First-principles data

Compound; Space group; Case; Theory; Result; measured
Ge3Si2C; Imm2; -1.5% uniaxial strain parallel to [001]; LDA; "lattice parameter along the a axis 3.664 Å; length of lattice vector b 10.96 Å; cell parameter along the c axis 5.081 Å; density ρ 4.655 g/cm³; average nearest-neighbor distance 2.065 Å; minimum distance from C to its nearest neighbors 1.870 Å"; -
cubic perovskite RuSrO3; -; 5 GPa; PBE; "lattice parameter along the a axis 3.925 Å; density ρ 6.499 g/cm³; average nearest-neighbor distance 2.125 Å; minimum distance from Sr to its nearest neighbors 2.775 Å; longest Sr–X distance (X = first-shell neighbor) 2.775 Å; ΔV/V_0 -2.839 %"; RuSrO3 (orthorhombic, Pnma) at ambient pressure: density = 6.484 g/cm³